First-principles data

Within DFT (PBEsol), Ag5In4Sn [Cm] (+1% biaxial strain in the (010) plane) (remark: doubtful) is found to have an energy relative to the unstrained cell of 0.950 meV/atom.
InSc2AlO6 [R3, #146] ((0001) in-plane biaxial strain of +1.5%, no out-of-plane cell relaxation) was studied in DFT-LDA, where its energy relative to the unstrained cell equals 7.601 meV/atom and its mean in-plane stress, positive in tension equals 7.393 GPa.
Within GFN1-xTB (tight binding), CoNi3Si8 [P4/mmm, #123] (biaxially strained by +2% in the (001) plane) is found to have an energy relative to the unstrained cell of 3.318 meV/atom and a mean in-plane stress, positive in tension of 1.580 GPa.
Within optB88-vdW, InAlO3 [R32, #155] ([0001] axis strained uniaxially by +1.5%) is found to have an energy relative to the unstrained cell of 1.816 meV/atom and a uniaxial stress, positive in tension of 3.540 GPa.
Within r2SCAN meta-GGA, SrAg2Si2 [I4/mmm, #139] (biaxially strained by +3% in the (001) plane) (remark: doubtful) is found to have an energy relative to the unstrained cell of 12.52 meV/atom.
Within PET-OMat-S (machine-learned potential), a sheet of LiBr (+0.8% biaxial strain in its plane) is found to have an energy relative to the unstrained cell of 0.476 meV/atom and a mean in-plane stress, positive in tension of 0.234 N/m.
Within PET-MAD-S 1.6 (machine-learned potential), ZrNb4C2N3 [R3m, #160] (biaxially strained by +0.8% in the (0001) plane) is found to have an energy relative to the unstrained cell of 1.579 meV/atom and a mean in-plane stress, positive in tension of 2.951 GPa.
Zr2GeSiS2 [P-4m2, #115] (biaxially strained by -1.6% in the (001) plane) was studied in DFT (PBEsol), where its energy relative to the unstrained cell equals 8.548 meV/atom and its mean in-plane stress, positive in tension equals -5.166 GPa.